DFT results

crystal & system & method & remark & classical capture barrier from the configuration-coordinate curves (hole capture at charge +2) [eV] & Marcus capture barrier (hole capture at charge +2) [eV] \\
\hline
monoclinic HfO$_{2}$ & Rh at an interstitial site ($\mathrm{Rh_{i}}$), total magnetization (μB): 0 for q = +3, 1 for q = +2 & HSE06 & a lower electronic state was found; the host also self-traps holes; such barriers missed their lab check, and real ones can be far lower & 0.03 & 0.04 \\